First-principles data

1. ScV2O4 (space group I4_1/amd): r2SCAN+U, with independent particles film's extinction coefficient k at 365 nm 0.43, film's refractive index n at 365 nm 2.38
2. KHoW2O8 (space group C2/c): HSE density 7.38 g/cm³, energy above competing phases -12 meV/atom
3. YB2C2 (space group P4/mbm): GGA-PBEsol phonon-limited resistivity at 300 K 14.7 μΩ cm
4. Pd3Te8 (space group R-3): r2SCAN, for the best-conducting or the mean polarisation energy of the lowest plasmon for the best-conducting or the mean polarisation 17.15 eV
5. HfSeS (space group P3m1): r2SCAN+rVV10 density 6.74 g/cm³, energy above competing phases 2 meV/atom, cohesive energy 5.83 eV/atom
6. CaSnO3 (space group R-3): r²SCAN formation energy -2.49 eV/atom
7. Sn8Te7Se (space group R3m): r²SCAN shear modulus 21 GPa, Young's modulus 51 GPa
8. Ag2MgGeO4 (space group Pc): HSE (remark: with a line 93% as strong at 753 cm⁻¹) frequency of the strongest infrared line in HSE06 470 cm⁻¹
9. Sr3(BO3)P (space group P6_3/mmc), (11-24) facet: r2SCAN+rVV10 surface energy 1.04 J/m2
10. Zn2CoTeO6 (space group C2/c): r2SCAN+U density 5.97 g/cm³, energy above competing phases -17 meV/atom
11. MgHgTe2 (space group I-42d), temperature: 300: Boltzmann equation in r2SCAN+rVV10 mean lattice thermal conductivity in r2SCAN with dispersion forces at 300 K 0.715 W/(m K), lattice thermal conductivity in its worst direction at 300 K by the Boltzmann equation in r2SCAN 0.71 W/(m K), ratio of the best direction's lattice thermal conductivity to the worst's at 300 K by the Boltzmann equation in r2SCAN 1.03, mean width of the phonons, as a share of their frequency, at 300 K by the Boltzmann equation in r2SCAN 4.95 %, share of the lattice thermal conductivity that is tunnelling between modes at 300 K by the Boltzmann equation in r2SCAN 12.04 %
12. Sc2GeTe4 (space group C2/m): HSE calculated least direct gap 1.27 eV, density 5.34 g/cm³, energy above competing phases 45 meV/atom
13. LaCuTeS (space group P21/c): r²SCAN lattice thermal conductivity along a at 300 K by the Boltzmann equation in r2SCAN 1.51 W/(m K), lattice thermal conductivity along b at 300 K by the Boltzmann equation in r2SCAN 2.25 W/(m K), lattice thermal conductivity along c at 300 K by the Boltzmann equation in r2SCAN 1.56 W/(m K), free path beyond which half of the heat is carried at 300 K by the Boltzmann equation in r2SCAN 28.3 nm, mean lattice thermal conductivity with one isotope of each element at 300 K by the Boltzmann equation in r2SCAN 1.78 W/(m K), share of the heat-carrying phonons' scattering that is by four-phonon collisions at 300 K by the Boltzmann equation in r2SCAN 9.0 %
14. La3BiO6 (space group I2_13), temperature: 300: Boltzmann equation in r2SCAN mean lattice thermal conductivity at 300 K by the Boltzmann equation in r2SCAN 1.71 W/(m K), lattice thermal conductivity in r2SCAN at 300 K in the worst direction 1.71 W/(m K), ratio of the lattice thermal conductivity in r2SCAN at 300 K in the best direction to that in the worst 1, mean width of the phonons, as a share of their frequency, in r2SCAN at 300 K 5.3 %, share of the lattice thermal conductivity that is tunnelling between modes at 300 K by the Boltzmann equation in r2SCAN 36.59 %
15. ScNiGe (space group Pnma): r2SCAN+rVV10 net magnetic moment 0.00 μB/atom
16. Co3Ir (space group Pm-3m): r²SCAN calculated band gap 0.00 eV
17. Fe3Ge2 (space group P-6m2): r2SCAN, with independent particles film's extinction coefficient k at 365 nm 2.25, film's refractive index n at 365 nm 2.24
18. Sc5Zr5Ga6 (space group Amm2): r²SCAN shear modulus 68 GPa, Young's modulus 166 GPa
19. Ba5In6O14 (space group Cmc21): Boltzmann equation in r2SCAN mean width of the phonons, as a share of their frequency, at 300 K by the Boltzmann equation in r2SCAN 8.64 %
20. SrLaCuS3 (space group Pnma), (301) surface: r²SCAN surface energy 0.66 J/m2
21. cochromite (CoCr2O4): r2SCAN+U shear modulus 83 GPa, Young's modulus 217 GPa
22. Sc3MgC4 (space group Immm): r²SCAN London penetration depth without defects in r2SCAN, with any correction for spin-orbit coupling 77 nm, coherence length without defects in r2SCAN, with any correction for spin-orbit coupling 3682 nm, product of λ and the phonons' mean square energy in r2SCAN, with any correction for spin-orbit coupling 811 meV², logarithmic mean energy of the phonons that couple in r2SCAN, with any correction for spin-orbit coupling 32.5 meV, depairing current density without defects 0.00 MA/cm²
23. Ca5Ge3O11 (space group P-1): r²SCAN bulk modulus 81 GPa
24. NiAs-type TiSb: r2SCAN+rVV10, quasi-harmonic to first order mean linear thermal expansion at 300 K by r2SCAN 8.4 10⁻⁶/K, mean linear thermal expansion from 300 to 1000 K by r2SCAN 9.0 10⁻⁶/K, mean Grüneisen parameter at 300 K by r2SCAN 1.31, thermal pressure coefficient at 300 K by r2SCAN 2.38 MPa/K